We ran PBEsol on VTa5Pt2 intermetallic [No. 115] and found that its calculated band gap is 0.00 eV.